Calculated properties

GaN, Va<sub>N</sub>-Fe<sub>Ga</sub> pair, net spin moment: 4 μB for charge +2, 5 μB for charge +1; r²SCAN (remark: such barriers missed their lab check, and real ones can be far lower); classical thermal barrier for electron capture from the 1D configuration-coordinate model, starting charge state +2: 0.51 eV; classical thermal barrier for hole capture from the 1D configuration-coordinate model, starting charge state +1: 0.13 eV
surface reaction SiH<sub>2</sub>OCH<sub>3</sub>(a) → SiHOCH<sub>3</sub>(a) + H(a) on the Si termination of HfSi(210) (unit cell axes b < c < a); rev-vdW-DF2 (remark: this method missed its lab check); E<sub>TS</sub> − E<sub>IS</sub>, with the adsorbed reactant as initial state: 0.28 eV
Ir(acac)(CO)<sub>2</sub>* → Ir(CO)<sub>2</sub>* + acac* on Ir(211) with 2.2 Si per nm² preadsorbed, 1.82 nm² cell, acac: acetylacetonate; optB88-vdW//rev-vdW-DF2 (remark: the same calculation in rev-vdW-DF2 missed its lab check on clean surfaces' barriers; the saddle has no imaginary mode on a rigid slab); E<sub>TS</sub> − E<sub>IS</sub>, with the adsorbed reactant as initial state: 0.72 eV; transition-state energy referenced to the vapour-phase reactant: -2.60 eV
surface reaction SiH<sub>3</sub>CH<sub>3</sub>* → CH<sub>3</sub>* + SiH<sub>3</sub>* over Si-terminated tetragonal WSi<sub>2</sub>(112) pre-covered by 18.5 W atoms per square nanometre, supercell area of 1.24 nm²; harmonic transition-state theory on rev-vdW-DF2 (remark: this method missed its lab check on clean surfaces' barriers; the layer is metastable; only an estimate, as no saddle converged; further bonds break past the saddle); log10 of the probability of reaction per surface impingement from the gas at 300 °C: 0.0
quartz (SiO<sub>2</sub>) [P3<sub>2</sub>21, #154], K<sub>i</sub>-B<sub>Si</sub> pair, charge +1, spin 1/2, about C1 symmetry, nucleus: B with 3 O at 1.35 to 1.38 Å, part of the defect, 2.79 Å from the atom with the most spin; HSE; nuclear quadrupole coupling constant of ¹¹B: 3.28 MHz; η<sub>EFG</sub>: 0.26; net spin within the atom's Voronoi cell: -0.001 electrons
Sr-Hf co-doped wurtzite AlN with 12.5% Sr and 12.5% Hf on the cation sites, 0 GPa, Al<sub>36</sub>Sr<sub>6</sub>Hf<sub>6</sub>N<sub>48</sub> quasirandom supercell, single configuration, one polar domain; HSE (remark: not checked against measurements); elastic constant C<sub>11</sub>: 281 GPa; elastic constant C<sub>12</sub>: 126 GPa; elastic constant C<sub>13</sub>: 108 GPa; elastic constant C<sub>33</sub>: 258 GPa; elastic constant C<sub>44</sub>: 83 GPa
extra F atom at an interstitial site near the amorphous Al<sub>2</sub>O<sub>3</sub>/amorphous InGaZn<sub>4</sub>O<sub>7</sub> interface, at a depth of 0.1 Å in amorphous Al<sub>2</sub>O<sub>3</sub> from interface 1, bonded to 1 Al + 1 Zn for q = +1 and to 2 Al for q = -1; TASK (remark: one site in one model; includes a wider rearrangement of the stack; involves a charge at which the stack's own anions bond to each other; the defect moves or rebonds away from this site; not converged with the cell's size; the same calculation in HSE06 missed its lab check); defect effective U parameter centered on charge state 0: -0.08 eV
bare Ge(100) in the p(2×2) buckled-dimer reconstruction, C atom (bonded to H and 2 C; C-C 1.36 to 1.48 Å) of intact adsorbed Pt(MeCp)Me3, adsorbate coverage of 0.78 per nm²; HSE06 ΔSCF on r2SCAN+rVV10 geometries (remark: not checked against measurements; partly dissociated, with a bond stretched by over 18%; at best metastable, as a reacted form is lower; less sure, as electrons probably drifted into a level that the hole pulls down); core-level C 1s binding-energy shift (relative to C bonded to H, 2 C and Pt in gaseous Pt(MeCp)Me3, 1.43, 1.43 and 2.33 Å from its heavy neighbours): -1.16 eV